Calculated properties

Ni(cyclo[CCHCHCHCH]) adsorbed on Si-terminated NiSi2(111) precovered with 15.6 Ni per nm², A = 1.15 nm² by rev-vdW-DF2 (remark: this method missed its lab check on clean surfaces) -> energy of formation from Ni(s), CH4(g) and H2(g) 5.45 eV
cyclo[CH(SiCl2)CHCHCHCH] adsorbed on Si/Ti-terminated C54-TiSi2(131) (axes a < b < c) by rev-vdW-DF2 (remark: this method missed its lab check; some starts fell apart, so it may be short-lived) -> E_f (vs. HCl(g), SiH4(g), CH4(g), H2(g)) 1.46 eV
a Si vacancy near the interface of Si2N2O on Si(001), 3.5 Å into the Si from interface 2, at a site bonded to 4 Si, Fermi level at the VBM of Si, against Si by HISS (remark: one site in one model; a nearby site is lower; a lower state of another sort isn't counted; includes a wider rearrangement of the stack; not converged with the cell's size; not checked against measurements) -> E^f (q = 0) 2.99 eV
interstitial Na atom in the vicinity of the SiO2/Si3N4 interface, 4.8 Å into the amorphous Si3N4 from interface 2, bonded to 1 H + 3 N at charge +1, Fermi level at the VBM of amorphous Si3N4, against bcc Na by HSE06 hybrid DFT (remark: one site in one model; a hybrid's energy for a metal is a doubtful reference; not checked against measurements) -> E^f (q = +1) -3.62 eV
V_O near the a-La2O3/a-HfO2 interface, depth 4.9 Å from interface 1 into amorphous La2O3, site bonded to 4 La, E_F at VBM(a-La2O3), relative to gas-phase O2 molecules by r2SCAN meta-GGA (remark: one site in one model; not converged with the cell's size; not checked against measurements) -> E^f (q = +1) 2.87 eV
Cu(P(CH3)3)Cp adsorbed on Al-terminated θ-CuAl2(001) precovered with 21.9 Cu per nm², 1.83 nm² cell by optB88-vdW//rev-vdW-DF2 (remark: the same calculation in rev-vdW-DF2 missed its lab check on clean surfaces; the layer has a lower arrangement that the search missed; the layer is metastable) -> formation energy (against Cu(P(CH3)3)Cp(g)) -2.75 eV, weakening of adsorption relative to the clean surface (positive if weaker) -0.82 eV
F on O's site in amorphous InGaZnO4, at an O site originally bonded to Ga at 1.89 Å, Ga at 1.89 Å, In at 2.20 Å, Fermi level at the conduction band minimum, against ½F2 and ½O2 by DD-PBE0 (remark: a learned potential made the glass; not checked against measurements; one site in one model; includes a lasting rearrangement of the glass) -> defect formation energy E^f[X^q] for q = +1 -0.61 eV
NH on Ru/Si-terminated CsCl-type RuSi(110) precovered with 14.4 Si atoms per square nanometre, A = 0.97 nm² by RPBE//rev-vdW-DF2 (remark: the same calculation in rev-vdW-DF2 missed its lab check on clean surfaces) -> formation energy relative to NH3(g) and H2(g) -0.19 eV, weakening of adsorption relative to the clean surface (positive if weaker) -0.68 eV
SiClI adsorbed on Ni/Si-terminated NiSi(010) (axes b < a < c) by r²SCAN+rVV10//rev-vdW-DF2 (remark: the same calculation in rev-vdW-DF2 missed its lab check) -> E_f (vs. HCl(g), SiH4(g), HI(g), H2(g)) -3.31 eV
Ti(HN(CH3)2)(N(CH3)2)Cp(NH) adsorbed on N/Ti-terminated TiN(100) by rev-vdW-DF2 (remark: this method missed its lab check; some starts fell apart, so it may be short-lived) -> formation energy relative to Ti(s), CH4(g), NH3(g) and H2(g) 5.87 eV
H adatom on Rh(211) with a preadsorbed methylcyclopentadienyl coverage of 2.2 nm⁻², A = 1.78 nm² by RPBE//rev-vdW-DF2 (remark: the same calculation in rev-vdW-DF2 missed its lab check on clean surfaces) -> formation energy w.r.t. H2 gas -0.32 eV
HfH(NH)Cl adsorbed on Hf/N-terminated HfN(100) by optB88-vdW//rev-vdW-DF2 (remark: the same calculation in rev-vdW-DF2 missed its lab check) -> formation energy relative to Hf(s), HCl(g), NH3(g) and H2(g) -4.49 eV
atomic oxygen adsorbed on ruthenium (0001) with fluorine preadsorbed at 11.8 atoms/nm², A = 1.02 nm² by optB88-vdW//rev-vdW-DF2 (remark: the same calculation in rev-vdW-DF2 missed its lab check on clean surfaces) -> formation energy relative to H2O(g) and H2(g) 0.45 eV, weakening of adsorption relative to the clean surface (positive if weaker) 1.14 eV
CH2N on the (001) face of Al/Cu-terminated η2-CuAl in the b < c < a setting by r²SCAN+rVV10//rev-vdW-DF2 (remark: the same calculation in rev-vdW-DF2 missed its lab check) -> formation energy taking CH4(g), NH3(g) and H2(g) as reference states 1.32 eV
Al(C2H5)2Cp adsorbed on Al-terminated Ni2Al3(10-11) by RPBE//rev-vdW-DF2 (remark: the same calculation in rev-vdW-DF2 missed its lab check; an adsorbate's ring lies on the surface, and has nearly left its metal; some starts fell apart, so it may be short-lived) -> formation energy (against Al(C2H5)2Cp(g)) -0.53 eV, energy of formation from Al(s), CH4(g) and H2(g) 9.21 eV
CH2 adsorbed on Si-terminated CoSi2(111) precovered with 5.4 CH3 per nm², 1.12 nm² cell by optB88-vdW//rev-vdW-DF2 (remark: the same calculation in rev-vdW-DF2 missed its lab check on clean surfaces; the surface itself rearranges) -> formation energy relative to CH4(g) and H2(g) 0.71 eV, weakening of adsorption relative to the clean surface (positive if weaker) -0.09 eV
CH2CHCH2 adsorbed on Ir(100) by optB88-vdW//rev-vdW-DF2 (remark: the same calculation in rev-vdW-DF2 missed its lab check) -> formation energy relative to CH4(g) and H2(g) 1.27 eV
Al(CH3)Cl adsorbed on Al-terminated D023-ZrAl3(110) by rev-vdW-DF2 (remark: this method missed its lab check) -> formation energy relative to Al(s), CH4(g), HCl(g) and H2(g) -1.63 eV
OH adsorbed on CH2CHCH2-precovered Mo(321) with 2.7 CH2CHCH2 per nm², A = 1.11 nm² by r²SCAN+rVV10//rev-vdW-DF2 (remark: the same calculation in rev-vdW-DF2 missed its lab check on clean surfaces) -> formation energy relative to H2O(g) and H2(g) -1.70 eV, weakening of adsorption relative to the clean surface (positive if weaker) 0.29 eV
adsorbed Al(CH3)2 on Al-terminated NiAl(100) by optB88-vdW//rev-vdW-DF2 (remark: the same calculation in rev-vdW-DF2 missed its lab check) -> energy of formation from Al(s), CH4(g) and H2(g) -0.11 eV
C_Si near the SiO2/4H-SiC polar-face interfaces (model 3), 6.4 Å into the 4H-SiC from interface 2, the C face, (000-1), of 4H-SiC against SiO2, at a site bonded to 4 C, Fermi level at the VBM of 4H-SiC, against graphite and Si by r2SCAN meta-GGA (remark: one site in one model; not checked against measurements) -> E^f (q = 0) 4.01 eV
interstitial Ga near the interface of amorphous Al2O3 on amorphous InGaZn4O7, 0.2 Å into the amorphous Al2O3 from interface 1, bonded to 4 O at charge +3, bonded to 3 O + 2 Zn at charge +1, Fermi level at the VBM of amorphous InGaZn4O7, against α-Ga by r2SCAN meta-GGA (remark: one site in one model; not converged with the cell's size; not checked against measurements) -> E^f (q = +2) -1.90 eV
CHNC(CH3)NC on Al/Ru-terminated RuAl(110) by r²SCAN+rVV10//rev-vdW-DF2 (remark: the same calculation in rev-vdW-DF2 missed its lab check; the slab's lower magnetic state isn't used) -> formation energy taking CH4(g), NH3(g) and H2(g) as reference states 4.69 eV
interstitial O near the Si(001)/HfO2 interface, 0.9 Å into the amorphous HfO2 from interface 2, the lower (001) face of Si against HfO2, bonded to 1 Hf + 1 Si at charge 0, bonded to 1 Hf + 1 Si at charge -2, Fermi level at the VBM of Si, against O2 molecules by HISS (remark: one site in one model; its rebonding leaves an atom further out short of a bond; not checked against measurements) -> E^f (q = -1) -0.27 eV